DFT results

- Sr3MgCdSb2Te2 (P3m1): r²SCAN+rVV10 enthalpy of formation -1.31 eV per atom